gaseous IrI4⁻, triplet, anion of: iridium tetraiodide by ωB97X-D3(BJ) (remark: a ground state's spin is unsure) -> net Hirshfeld charge on the Ir atom 0.02 e, Hirshfeld atomic charge of each I -0.26 e, Hirshfeld ρs(Ir) 1.39, spin population (Hirshfeld) of each iodine atom 0.15
gaseous IrCp(C4H6)⁻, doublet, rearranged, anion of: (butadiene)(cyclopentadienyl)iridium by ωB97X-D3(BJ) (remark: the ion is at best metastable) -> net Hirshfeld charge on the Ir atom 0.01 e, Hirshfeld ρs(Ir) 0.73
gaseous IrCl2Br⁻, doublet, anion of: bromodichloroiridium by ωB97X-D3(BJ) (remark: a ground state's spin is unsure) -> net Hirshfeld charge on the Ir atom 0.00 e, Hirshfeld atomic charge of each Cl -0.35 e, net Hirshfeld charge on the Br atom -0.30 e, Hirshfeld ρs(Ir) 0.84, spin population (Hirshfeld) of each chlorine atom 0.09, Hirshfeld ρs(Br) -0.01
gaseous Ir(SiH3)(CO)4, name: tetracarbonyl(silyl)iridium by ωB97X-D3(BJ) -> net Hirshfeld charge on the Ir atom -0.03 e, Hirshfeld partial charge on the silyl ligand -0.08 e, min. signed Hirshfeld charge on one CO ligand 0.02 e, highest q_Hirshfeld among the carbonyl ligands 0.06 e
gaseous IrOF2⁻, triplet, anion of: difluorooxoiridium by ωB97X-D3(BJ) -> net Hirshfeld charge on the Ir atom 0.12 e, net Hirshfeld charge on the O atom -0.41 e, Hirshfeld atomic charge of each F -0.36 e, Hirshfeld ρs(Ir) 1.40, Hirshfeld ρs(O) 0.39, spin population (Hirshfeld) of each fluorine atom 0.10
gaseous IrCp(CO)(N2)⁺, doublet, cation of: carbonyl(cyclopentadienyl)(dinitrogen)iridium by ωB97X-D3(BJ) -> net Hirshfeld charge on the Ir atom 0.23 e, charge on the Cp moiety from Hirshfeld population analysis 0.45 e, CO ligand charge (Hirshfeld) 0.14 e, Hirshfeld charge on the dinitrogen ligand 0.17 e, Hirshfeld ρs(Ir) 0.54, integrated spin density on the cyclopentadienyl moiety (Hirshfeld partitioning) 0.29
gaseous Ir(MeCp)(chd)⁻, doublet, rearranged, anion of: (1,3-cyclohexadiene)(methylcyclopentadienyl)iridium by ωB97X-D3(BJ) (remark: the ion is at best metastable) -> net Hirshfeld charge on the Ir atom 0.05 e, Hirshfeld ρs(Ir) 0.71
gaseous IrClBr, name: bromochloroiridium by ωB97X-D3(BJ) -> net Hirshfeld charge on the Ir atom 0.24 e, net Hirshfeld charge on the Cl atom -0.14 e, net Hirshfeld charge on the Br atom -0.10 e, Hirshfeld ρs(Ir) 2.38, Hirshfeld ρs(Cl) 0.29, Hirshfeld ρs(Br) 0.32
gaseous Ir(iPr-amd)(CO)⁺, doublet, cation of: carbonyl(N,N'-diisopropylacetamidinato)iridium by ωB97X-D3(BJ) -> net Hirshfeld charge on the Ir atom 0.32 e, Hirshfeld charge on the N,N'-diisopropylacetamidinato ligand 0.58 e, CO ligand charge (Hirshfeld) 0.10 e, Hirshfeld ρs(Ir) 0.61, Hirshfeld spin population on the N,N'-diisopropylacetamidinato ligand 0.39, integrated spin density on the CO ligand (Hirshfeld partitioning) -0.01
gaseous IrHCl⁺, triplet, cation of: chlorohydridoiridium by ωB97X-D3(BJ) -> net Hirshfeld charge on the Ir atom 0.77 e, net Hirshfeld charge on the H atom 0.08 e, net Hirshfeld charge on the Cl atom 0.15 e, Hirshfeld ρs(Ir) 1.69, Hirshfeld ρs(H) -0.01, Hirshfeld ρs(Cl) 0.32
gaseous Ir(OMe)⁺, quartet, cation of: methoxoiridium by ωB97X-D3(BJ) -> net Hirshfeld charge on the Ir atom 0.82 e, Hirshfeld charge on the methoxy ligand 0.17 e, Hirshfeld ρs(Ir) 2.50, Hirshfeld spin density on the methoxy group 0.50
gaseous IrCp(C2H4)⁺, doublet, cation of: (cyclopentadienyl)(ethylene)iridium by ωB97X-D3(BJ) -> net Hirshfeld charge on the Ir atom 0.36 e, charge on the Cp moiety from Hirshfeld population analysis 0.48 e, stockholder (Hirshfeld) charge on the coordinated ethene 0.16 e, Hirshfeld ρs(Ir) 0.55, integrated spin density on the cyclopentadienyl moiety (Hirshfeld partitioning) 0.26, Hirshfeld spin population on the ethylene ligand 0.19
gaseous IrF2, name: iridium difluoride by ωB97X-D3(BJ) -> net Hirshfeld charge on the Ir atom 0.45 e, Hirshfeld atomic charge of each F -0.23 e, Hirshfeld ρs(Ir) 2.55, spin population (Hirshfeld) of each fluorine atom 0.22
gaseous IrClBr3⁻, triplet, anion of: tribromochloroiridium by ωB97X-D3(BJ) -> net Hirshfeld charge on the Ir atom 0.14 e, net Hirshfeld charge on the Cl atom -0.29 e, Hirshfeld atomic charge of each Br -0.28 e, Hirshfeld ρs(Ir) 1.50, Hirshfeld ρs(Cl) 0.12, spin population (Hirshfeld) of each bromine atom 0.12
gaseous IrBr⁺, quartet, cation of: iridium monobromide by ωB97X-D3(BJ) -> net Hirshfeld charge on the Ir atom 0.72 e, net Hirshfeld charge on the Br atom 0.28 e, Hirshfeld ρs(Ir) 2.43, Hirshfeld ρs(Br) 0.57
gaseous IrCp(PF3), name: (cyclopentadienyl)(trifluorophosphine)iridium by ωB97X-D3(BJ) (remark: a ground state's spin is unsure) -> net Hirshfeld charge on the Ir atom -0.03 e, charge on the Cp moiety from Hirshfeld population analysis 0.05 e, Hirshfeld charge on coordinated phosphorus trifluoride -0.03 e, Hirshfeld ρs(Ir) 1.47, integrated spin density on the cyclopentadienyl moiety (Hirshfeld partitioning) 0.38, Hirshfeld spin population on the trifluorophosphine ligand 0.15
gaseous IrCp(CO)(py), name: carbonyl(cyclopentadienyl)(pyridine)iridium by ωB97X-D3(BJ) -> net Hirshfeld charge on the Ir atom 0.00 e, charge on the Cp moiety from Hirshfeld population analysis -0.08 e, CO ligand charge (Hirshfeld) -0.16 e, Hirshfeld charge on the pyridine ligand 0.25 e
gaseous Ir(C5Me5)⁺, doublet, cation of: (pentamethylcyclopentadienyl)iridium by ωB97X-D3(BJ) -> net Hirshfeld charge on the Ir atom 0.38 e, Hirshfeld charge on the pentamethylcyclopentadienyl ligand 0.62 e, Hirshfeld ρs(Ir) 0.73, Hirshfeld spin population on the pentamethylcyclopentadienyl ligand 0.27
gaseous IrMeCl3⁻, singlet, anion of: trichloro(methyl)iridium by ωB97X-D3(BJ) (remark: a ground state's spin is unsure) -> net Hirshfeld charge on the Ir atom 0.17 e, Hirshfeld partial charge on the methyl (Me) ligand -0.14 e, least positive chlorine partial atomic charge (Hirshfeld) -0.39 e, highest net charge on an individual chlorine atom from Hirshfeld population analysis -0.26 e
gaseous Ir(acac)2⁻, singlet, anion of: bis(acetylacetonato)iridium by ωB97X-D3(BJ) -> net Hirshfeld charge on the Ir atom -0.07 e, Hirshfeld charge on each acetylacetonato ligand -0.46 e
gaseous Ir(allyl)(CO)⁻, doublet, anion of: (allyl)(carbonyl)iridium by ωB97X-D3(BJ) -> net Hirshfeld charge on the Ir atom -0.24 e, total Hirshfeld charge of the allyl fragment -0.42 e, CO ligand charge (Hirshfeld) -0.34 e, Hirshfeld ρs(Ir) 0.64, Hirshfeld spin population on the allyl ligand 0.18, integrated spin density on the CO ligand (Hirshfeld partitioning) 0.17
gaseous IrCl(OH)⁻, triplet, anion of: chloro(hydroxo)iridium by ωB97X-D3(BJ) -> net Hirshfeld charge on the Ir atom -0.27 e, net Hirshfeld charge on the Cl atom -0.41 e, net Hirshfeld charge of the hydroxide ligand -0.32 e, Hirshfeld ρs(Ir) 1.73, Hirshfeld ρs(Cl) 0.13, Hirshfeld spin population of the OH ligand 0.14
gaseous Ir(acac)2⁺, triplet, cation of: bis(acetylacetonato)iridium by ωB97X-D3(BJ) -> net Hirshfeld charge on the Ir atom 0.52 e, Hirshfeld charge on each acetylacetonato ligand 0.25 e, Hirshfeld ρs(Ir) 1.54, Hirshfeld spin population on each acetylacetonato ligand 0.23
gaseous Ir(NH2)3⁺, doublet, cation of: triamidoiridium by ωB97X-D3(BJ) -> net Hirshfeld charge on the Ir atom 0.67 e, net charge of each amido ligand from Hirshfeld population analysis 0.11 e, Hirshfeld ρs(Ir) 0.96, Hirshfeld spin population of each amido (NH₂) group 0.01
gaseous Ir(allyl)(CO)3⁺, doublet, cation of: (allyl)tricarbonyliridium by ωB97X-D3(BJ) -> net Hirshfeld charge on the Ir atom 0.23 e, total Hirshfeld charge of the allyl fragment 0.26 e, min. signed Hirshfeld charge on one CO ligand 0.16 e, highest q_Hirshfeld among the carbonyl ligands 0.18 e, Hirshfeld ρs(Ir) 0.68, Hirshfeld spin population on the allyl ligand 0.09
gaseous IrOBr3⁻, doublet, anion of: tribromooxoiridium by ωB97X-D3(BJ) -> net Hirshfeld charge on the Ir atom 0.21 e, net Hirshfeld charge on the O atom -0.25 e, least positive bromine partial atomic charge (Hirshfeld) -0.35 e, highest net charge on an individual bromine atom from Hirshfeld population analysis -0.27 e, Hirshfeld ρs(Ir) 0.48, Hirshfeld ρs(O) 0.47
gaseous Ir(N2), name: (dinitrogen)iridium by ωB97X-D3(BJ) -> net Hirshfeld charge on the Ir atom 0.01 e, Hirshfeld charge on the dinitrogen ligand -0.01 e, Hirshfeld ρs(Ir) 1.03, Hirshfeld spin population on the dinitrogen ligand -0.03
gaseous IrF2Cl2⁻, triplet, anion of: dichlorodifluoroiridium by ωB97X-D3(BJ) -> net Hirshfeld charge on the Ir atom 0.23 e, Hirshfeld atomic charge of each F -0.26 e, Hirshfeld atomic charge of each Cl -0.36 e, Hirshfeld ρs(Ir) 1.56, spin population (Hirshfeld) of each fluorine atom 0.17, spin population (Hirshfeld) of each chlorine atom 0.05
gaseous IrBr(CO)2, name: bromodicarbonyliridium by ωB97X-D3(BJ) -> net Hirshfeld charge on the Ir atom 0.10 e, net Hirshfeld charge on the Br atom -0.17 e, sum of the C and O Hirshfeld charges in each carbonyl ligand 0.03 e
gaseous IrCp(NMe3)⁺, doublet, rearranged, cation of: (cyclopentadienyl)(trimethylamine)iridium by ωB97X-D3(BJ) -> net Hirshfeld charge on the Ir atom 0.17 e, Hirshfeld ρs(Ir) 0.66
gaseous IrI4, name: iridium tetraiodide by ωB97X-D3(BJ) -> net Hirshfeld charge on the Ir atom 0.10 e, least positive iodine partial atomic charge (Hirshfeld) -0.06 e, highest net charge on an individual iodine atom from Hirshfeld population analysis 0.01 e, Hirshfeld ρs(Ir) 0.54, lowest Hirshfeld spin population among the iodine atoms 0.07, highest I Hirshfeld spin population 0.16
gaseous IrCp⁻, quartet, anion of: (cyclopentadienyl)iridium by ωB97X-D3(BJ) -> net Hirshfeld charge on the Ir atom -0.45 e, charge on the Cp moiety from Hirshfeld population analysis -0.55 e, Hirshfeld ρs(Ir) 2.54, integrated spin density on the cyclopentadienyl moiety (Hirshfeld partitioning) 0.47